{"formula": "NaFe2Cl6", "sg": "C2", "xc": "r²SCAN+U+rVV10", "conduction-band effective mass [m₀]": 23.00}
{"formula": "KNi2(SeO4)2(OH)·H2O", "sg": "Cm", "xc": "r²SCAN+U", "conduction-band effective mass [m₀]": 0.61}
{"formula": "CdGaSbSe", "sg": "R3m", "xc": "r²SCAN+rVV10", "conduction-band effective mass [m₀]": 0.07}
{"formula": "diamminenickel(II) chloride", "sg": "C2/m", "xc": "r²SCAN+U+rVV10", "conduction-band effective mass [m₀]": 5.20}
{"formula": "Br12La7Tc", "sg": "R-3", "xc": "r²SCAN+rVV10", "conduction-band effective mass [m₀]": 0.66}
{"formula": "LiPuRbS3", "sg": "Cmcm", "xc": "r²SCAN+rVV10", "conduction-band effective mass [m₀]": 6.00}
{"formula": "C14H17BrCl2N2S", "sg": "P-1", "xc": "r²SCAN+rVV10", "conduction-band effective mass [m₀]": 5.70}
{"formula": "C3H13CaO11P", "sg": "P21", "xc": "r²SCAN+rVV10", "conduction-band effective mass [m₀]": 2.00}
{"formula": "beta-tellurium dioxide", "xc": "r²SCAN+rVV10", "conduction-band effective mass [m₀]": 0.87}
{"formula": "chalconatronite (Na2Cu(CO3)2·3H2O)", "xc": "r²SCAN+rVV10", "conduction-band effective mass [m₀]": 20.00}
{"formula": "RbUOsO6", "sg": "Imma", "xc": "DFT-r2SCAN", "conduction-band effective mass [m₀]": 2.80}
{"formula": "Hf3O8Sr2", "sg": "C2/m", "xc": "DFT-r2SCAN", "conduction-band effective mass [m₀]": 1.20}